Q: What does DFT (r2SCAN) give for Ca$_2$Pd$_9$Bi [#123]?
A: The ε$_1$ at 633 nm is -0.51 and the ε″(633 nm) is 21.

Q: What does DFT (r2SCAN) give for Ni$_2$FeSi [#123]?
A: The ε$_1$ at 633 nm is -5.1 and the ε″(633 nm) is 37.

Q: What does r2SCAN+rVV10 give for LaAsTe [P4/nmm]?
A: The ε$_1$ at 633 nm is 1.3 and the ε″(633 nm) is 4.2.

Q: What does DFT (r2SCAN) give for SrCaPtAg [#38]?
A: The ε$_1$ at 633 nm is -3.1 and the ε″(633 nm) is 16.

Task: estimate the DFT (r2SCAN) result for ScHf2Pd3 [Imma].
Answer: ε$_1$ at 633 nm -5.1 and ε″(633 nm) 8.8

Q: What does DFT (r2SCAN) give for HfTi$_3$As$_2$P$_2$ [#156]?
A: The ε$_1$ at 633 nm is 1.7 and the ε″(633 nm) is 21.

Q: What does DFT (r2SCAN) give for La4NiPt3 [Pmm2]?
A: The ε$_1$ at 633 nm is 1.3 and the ε″(633 nm) is 15.

Task: estimate the DFT (r2SCAN) result for Hf$_2$ZrZn [#123].
Answer: ε$_1$ at 633 nm -1.7 and ε″(633 nm) 24

Task: estimate the DFT (r2SCAN) result for HfVCo [Imma].
Answer: ε$_1$ at 633 nm -1.2 and ε″(633 nm) 30

Q: What does DFT (r2SCAN) give for Ca$_2$LaMg [#99]?
A: The ε$_1$ at 633 nm is -9.7 and the ε″(633 nm) is 11.

Q: What does DFT (r2SCAN) give for BaY2AgAu2In3 [Amm2]?
A: The ε$_1$ at 633 nm is -3.7 and the ε″(633 nm) is 19.

Task: estimate the DFT (r2SCAN) result for Nb$_3$O [#167].
Answer: ε$_1$ at 633 nm 3.2 and ε″(633 nm) 29

Q: What does DFT (r2SCAN) give for RhIr3ZnB3 [Pmmm]?
A: The ε$_1$ at 633 nm is 4.4 and the ε″(633 nm) is 15.

Task: estimate the DFT (r2SCAN) result for Mg$_2$ZnGa$_3$ [#69].
Answer: ε$_1$ at 633 nm -15 and ε″(633 nm) 46

Task: estimate the r2SCAN+rVV10 result for ordered YTe$_{0.75}$S$_{0.25}$ [#166].
Answer: ε$_1$ at 633 nm -3.1 and ε″(633 nm) 3.5

Task: estimate the DFT (r2SCAN) result for TbCuIn [#189].
Answer: ε$_1$ at 633 nm 0.86 and ε″(633 nm) 17

Task: estimate the DFT (r2SCAN) result for La$_2$Pd$_3$CuP$_4$ [#115].
Answer: ε$_1$ at 633 nm 5.6 and ε″(633 nm) 11

Q: What does DFT (r2SCAN) give for DyTc$_2$ [#194]?
A: The ε$_1$ at 633 nm is -7.6 and the ε″(633 nm) is 30.

Q: What does DFT (r2SCAN) give for ScSe [#194]?
A: The ε$_1$ at 633 nm is 1.5 and the ε″(633 nm) is 12.

Q: What does DFT (r2SCAN) give for Y$_2$MgGa$_3$ [#69]?
A: The ε$_1$ at 633 nm is 5.5 and the ε″(633 nm) is 22.

Q: What does DFT (r2SCAN) give for Ti$_2$NiB$_2$ [#127]?
A: The ε$_1$ at 633 nm is 13 and the ε″(633 nm) is 20.

Task: estimate the DFT (r2SCAN) result for Ti$_4$NbC$_4$ [#87].
Answer: ε$_1$ at 633 nm 0.86 and ε″(633 nm) 24

Q: What does DFT (r2SCAN) give for Ti$_3$N$_2$ [#167]?
A: The ε$_1$ at 633 nm is 4.0 and the ε″(633 nm) is 20.

Task: estimate the DFT (r2SCAN) result for HfRh$_6$Ge$_3$P [#187].
Answer: ε$_1$ at 633 nm 8.0 and ε″(633 nm) 23